Simulation summary

Calculations on PbMg₄SeTe₄ (I4/mmm) with HSE yield a computed band gap of 0.92 eV.